Simulation summary

formula; symmetry; system; method; remark; result
amorphous InGaZnO₄ with an O vacancy, quenched at a rate of 270 K/ps; -; 168-atom sample no. 6; HSE06 (relaxed in HSE06); "a learned potential made the glass; not checked against measurements"; percolation barrier for migration, referenced to the deepest site, charge +2 1.28 eV
dissociation of adsorbed SiCl₃ into adsorbed SiCl₂ and Cl on Ni(111); -; -; optB88-vdW//rev-vdW-DF2; the same calculation in rev-vdW-DF2 missed its lab check; E_a from the adsorbed reactant 0.04 eV
wurtzite Ga₀.₇₅Sc₀.₂₅N doped with 16.7% Al on the cation sites; -; stress-free, one quasi-random Ga28Sc12Al8N48 cell, single domain; r2SCAN; the same calculation in r2SCAN+rVV10 missed its lab check; "piezoelectric charge coefficient (d33) 9.2 pm/V; piezoelectric charge coefficient (d31) -3.6 pm/V; piezoelectric charge coefficient (d15) -2.9 pm/V; d33,f with in-plane substrate clamping, along c 5.96 pm/V"
C; No. 227; Se on a lattice site (Se_{C}), in its lowest form at each charge; r2SCAN; -; "lowest principal value of the force dipole tensor at defect charge q = 0 (positive when it dilates the crystal) 14.3 eV; P_2 (q = 0), elastic dipole tensor eigenvalue with P_1 ≤ P_2 ≤ P_3 (positive for expansion) 49.1 eV; P_1 in the 0 charge state (elastic dipole principal values ordered P_1 ≥ P_2 ≥ P_3, positive for dilatation of the crystal) 49.1 eV"
aqueous In-N scission with HBr as the etching species (In(OH)₂(H₂O)-NH₂ cluster for InN); -; 3 further explicit waters, etchant at 1 mol/L, its parts already together, a path on which the metal first binds the new group; ωB97M-V/SMD//B3LYP-D4; "this method missed its lab check; the change with temperature is unreliable; the metal has fewer neighbors than in many solids, so may react far more easily than its film; the metal may hold too few waters; ωB97M-V's barriers on metals are below measured ones"; "largest free energy barrier at 80 °C measured from the reactants or any preceding minimum 39.9 kJ/mol; decadic logarithm of the Eyring–Polanyi rate per bond in s⁻¹ at 80 °C with the pre-formed etchant complex at 1 mol dm⁻³ 7.0"
gas-phase reaction Rh(iPr-amd)(chd) + H2 → RhH(chd) + HiPr-amd; -; chd: 1,3-cyclohexadiene, iPr-amd: N,N'-diisopropylacetamidinato; ωB97M-V//PBE0-D3(BJ); "not checked against measurements; unsure, as CCSD(T) disagrees"; "reaction enthalpy at 298 K 142.6 kJ/mol; Gibbs free energy change of the reaction at 298 K and 1 bar 118 kJ/mol; Gibbs free energy change of the reaction at 500 K and 1 bar 99 kJ/mol; Gibbs free energy change of the reaction at 700 K and 1 bar 81 kJ/mol"
the reaction CH2C* → CH2* + C* on Ni/Si-terminated NiSi(111); -; -; harmonic transition-state theory on optB88-vdW//rev-vdW-DF2; "the same calculation in rev-vdW-DF2 missed its lab check on barriers; the surface itself rearranges; the saddle has no imaginary mode on a rigid slab"; log10 of the reverse rate constant in s⁻¹ at 300 °C, per site at unit coverages -3.2
amorphous GaZnO_x (Ga/Zn = 5/1); -; "O atom (bonded to 3 Ga; 3.29 Å from the defect) at an O vacancy holding one H (charge -1; as H on metal; the missing O was bonded to 2 Ga and 2 Zn; nearest metals Ga at 1.4 Å, Ga at 1.7 Å, Ga at 2.1 Å, Ga at 3.0 Å and Ga at 3.6 Å)"; HSE06 on r2SCAN geometries; "such values missed their lab check; a learned potential made the glass; metals trap two of the electrons, and in HSE06 such forms are almost never as stable as charge +1"; ¹⁷O quadrupole coupling C_Q (eQV_zz/h) 5.50 MHz
α-cristobalite SiO2(101) with 4.9 single silanols per nm²; -; "In atom (in C2H6In; bonded to 2 C, and to 2 O of the surface) of the adsorbed product of the step O-H* + InMe3 → O-InMe2* + CH4, coverage 0.61 per nm²"; HSE06 ΔSCF on r2SCAN+rVV10 geometries; "its lab check passed, but had no case like this; its calibration, in a metal, may not carry over; the product may have lower forms"; In 3d5/2 XPS peak position on a binding-energy scale zeroed at the adsorbate-free surface's vacuum level and calibrated with one measured line 450.48 eV
beta-Si3N4; P63/m; P on N's site, charge -1, spin 1/2, on the N site with 3 Si at a mean 1.74 Å, about C1 symmetry, nucleus: Si with 4 N at 1.73 to 1.75 Å, 3.16 Å from the atom with the most spin; HSE06; "this charge is never the stable one; the isotropic part lacks core polarization"; "A_iso(²⁹Si) -82.6 MHz; b(²⁹Si) (A∥ = a + 2b) -3.69 MHz"
thermal ALD growth of RhAl (Rh(acac)3 → Al(CH₃)₃ → H₂) on RhAl(110) with Al/Rh termination; -; doses: 10 Pa for 2 s then 100 Pa for 10 s then 100 Pa for 10 s, with 5 s purges, acac: acetylacetonate; a mean-field microkinetic model on rev-vdW-DF2 (worse than guessing on published processes); "this model missed its lab check; the model has no sink for the precursor's carbon, so any that stays limits growth; self-limited growth, off the film's composition"; "net GPC (Al, 400 °C) 17 atoms/nm²; net GPC (Rh, 400 °C) 0.24 atoms/nm²"
gas-phase dissociation InMe2(OtBu)⁺ → InMe2⁺ + OtBu; -; -; ωB97M-V//ωB97X-D3(BJ); not checked against measurements; dissociation energy (T = 0 K) 1.25 eV
amorphous multicomponent oxide with In, Ga and Zn cations in a mole ratio of 1:4:1; -; "H atom (neighbours Ga at 1.65 Å (which has 3 O), Ga at 1.88 Å (3 O); nearest O at 2.63 and 2.76 Å) at an O vacancy holding one H (charge 0; as H on metal; the missing O was bonded to 2 Ga and 1 Zn; nearest metals Ga at 1.7 Å, Ga at 2.0 Å, Zn at 2.2 Å, Ga at 3.3 Å and Ga at 3.3 Å)"; LAK on r2SCAN geometries; "not checked against measurements; a learned potential made the glass; it may ionize in a larger cell; this form is never the stable one in HSE06"; "isotropic ¹H HFCC 75 MHz; principal ¹H hyperfine coupling constant of least magnitude 62.0 MHz; principal hyperfine parameter A_ii of ¹H (second largest in magnitude) 64.0 MHz; principal value of A(¹H) with the largest magnitude 100 MHz"
amorphous GaZnO_x (Ga/Zn = 1/2); -; "O atom (bonded to 2 Ga and 1 Zn; 2.62 Å from the defect) at interstitial H (charge -1; as a hydroxyl; nearest metals Zn at 2.4 Å, Ga at 2.4 Å, Zn at 2.4 Å, Zn at 2.7 Å and Zn at 2.7 Å)"; r2SCAN; "not checked against measurements; a learned potential made the glass; metals trap two of the electrons, and in HSE06 such forms are almost never as stable as charge +1; without the cell's charged background, about 0.2 eV higher per unit of positive charge; with the core hole its sign may differ"; "initial-state ΔBE(O 1s) vs. the O mean in the defect-free film 0.09 eV; initial-state O 1s core-level binding energy shift relative to the same atom in the defect-free structure 0.39 eV"
aqueous cleavage of the Si-N bond of Si(SiH3)(NH2)2-NHSiH3 (a cluster model of silicon-rich nitride) by F⁻; -; 3 further explicit waters, etchant at 1 mol/L, associative path; ωB97M-V/SMD//B3LYP-D4; "this method missed its lab check; the vibrations don't confirm a saddle; ωB97M-V's Si-N barriers are far below those from measured etch rates"; "in vacuo electronic energy contribution to the free energy of activation at 25 °C 4.7 kJ/mol; continuum solvation component of the Gibbs free energy barrier at 25 °C 2.3 kJ/mol; ZPE correction to the activation free energy at 25 °C 9.1 kJ/mol; thermal enthalpy correction to ΔG‡ (excluding ZPE) at 25 °C -4.4 kJ/mol; entropic contribution (−TΔS‡) to the Gibbs free energy of activation at 25 °C 65.0 kJ/mol"
Ti(CH₃)F₃* + H* → TiF₃* + CH₄* on γ-TiAl(110) (Al termination); -; -; RPBE//rev-vdW-DF2; "this method puts whole depositions too far uphill; may include the slab's own magnetism"; reaction energy E_rxn, non-interacting separate adsorbates 0.10 eV
H₂O* dissociation to OH* and H* on the PhEt-covered Ru(0001) surface (1.3 PhEt/nm²); -; 1.59 nm² cell, PhEt: ethylbenzene; harmonic transition-state theory on rev-vdW-DF2; "this method missed its lab check on clean surfaces' barriers; any barrier to entering the layer is left out"; log10 of the reactive uptake coefficient at 300 °C, excluding site blocking by the layer -2.0
4H-SiC(0001), with one OH on each top Si atom; -; "O atom (bonded to C and Hf; accepting an H bond from O; one of 4 alike) of intact adsorbed Hf(OMe)4, coverage 1.02 per nm²"; r2SCAN ΔSCF on r2SCAN+rVV10 geometries; "its lab check passed, but had no case like this; an idealized termination"; O 1s XPS peak position on a binding-energy scale zeroed at the adsorbate-free surface's vacuum level and calibrated with one measured line 535.60 eV
gas-phase addition of H₂ to WO₂Cl₂ to form W(OH)₂Cl₂; -; -; CCSD(T)//ωB97X-D3(BJ); "not checked against measurements; strong spin-orbit coupling is left out"; enthalpy of reaction at 298 K 141.9 kJ/mol
diamond cubic Si; No. 227; Sc interstitial (Scᵢ), charge 0, spin 3/2, about Td symmetry, nucleus: Si with 4 Si at 2.34 to 2.35 Å, 4.54 Å from the atom with the most spin, mean of 12 alike; DD-PBE0 on HSE06 geometries; "the ground state is unsure; sensitive to the k-mesh; the isotropic part lacks core polarization"; "A_iso(²⁹Si) -8.49 MHz; b(²⁹Si) (A∥ = a + 2b) -0.05 MHz"
hydroxylated m-ZrO₂(1̄11) with 4.5 × 10¹⁴ bridging OH/cm²; -; "reaction BuPO3H2 → O2P(OH)Bu* + H* (by O-H scission; BuPO3H2 = butylphosphonic acid), 1.33 nm² cell"; optB88-vdW//r2SCAN+rVV10; "r2SCAN+rVV10 missed its lab check on barriers; a lower path may exist; includes a rearrangement of the surface"; activation barrier from the adsorbed state 0.01 eV
MoOCl₄* dissociation to MoOCl₃* + Cl* on O/Mo(110) with 5.3 O atoms/nm²; -; 1.12 nm² cell; rev-vdW-DF2; "this method missed its lab check on clean surfaces' barriers; it may split as it lands; the layer rearranges into a higher form than its reference, and a lower one may exist"; activation barrier for the back reaction starting from separately adsorbed products 0.89 eV
amorphous multicomponent oxide with In, Ga and Zn cations in a mole ratio of 1:1:2; -; "Zn atom (bonded to 4 O; to 5 O without the defect; 3.11 Å from the defect) at an O vacancy holding two H (charge 0; as two H on metals; the missing O was bonded to 2 In and 2 Zn; nearest metals Zn at 1.8 Å, In at 2.2 Å, In at 2.4 Å, Zn at 3.0 Å and Ga at 3.4 Å)"; LAK on r2SCAN geometries; "such values missed their lab check; a learned potential made the glass"; nuclear quadrupole coupling constant C_Q of ⁶⁷Zn -26.5 MHz
amorphous InGaO_x (In/Ga = 3/1); -; "In atom (with a share of the trapped electrons; neighbours O at 2.10, 2.24, 2.28, 2.31 and 2.35 Å; nearest metal Ga at 2.83 Å; 1.9 Å from the defect) at an O vacancy (charge 0; the missing O was bonded to 2 In and 2 Ga; nearest metals Ga at 1.8 Å, In at 1.9 Å, Ga at 2.2 Å, In at 2.7 Å and Ga at 3.3 Å)"; HSE06 ΔSCF on r2SCAN geometries; "not checked against measurements; a learned potential made the glass; it may ionize in a larger cell"; In 3d chemical shift in binding energy, referenced to the average of all In sites in the defect-free film -0.51 eV